DFT results

Formula  Symmetry  System  Method  Remark  Result
LaY4P5  Immm  (001) surface, 10.0 Å film  HSE06  -  DOS within ~0.2 eV of EF 0.126 states/eV per atom
In₄Ag  I4/m  -  r2SCAN+SOC  -  DOS within ~0.2 eV of EF 0.432 states/eV per atom
(110) CoCrTi₂ surface  P4/mmm  10.4 Å thick  r2SCAN  doubtful  DOS within ~0.2 eV of EF 0.825 states/eV per atom; near-EF spin polarization -21.64 %; maximum local spin moment 3.176 μ_B
(100) Ni₅Fe₄ surface  I4/mmm  3.8 Å thick  r2SCAN  -  DOS within ~0.2 eV of EF 0.781 states/eV per atom; near-EF spin polarization -62.48 %; maximum local spin moment 3.206 μ_B
(112̄0) AlNb₄C₂As surface  P6̄m2  6.4 Å thick  r2SCAN+D3(BJ)  -  DOS within ~0.2 eV of EF 0.595 states/eV per atom
Pd₃Hf  -  film with its surfaces parallel to the (0001) planes, ~12 Å thick, outermost Pd replaced by Pt  r2SCAN  -  DOS within ~0.2 eV of EF 0.227 states/eV per atom
(110) Ni₃Co₂ surface  I4/mmm  5.2 Å thick  HSE06  doubtful: the run may have ended in a false, metastable or unconverged electronic or spin state  DOS within ~0.2 eV of EF 0.164 states/eV per atom; near-EF spin polarization 37.13 %; maximum local spin moment 2.329 μ_B
(010) RhTaGe surface  Pnma  5.7 Å thick  r2SCAN  -  DOS within ~0.2 eV of EF 0.648 states/eV per atom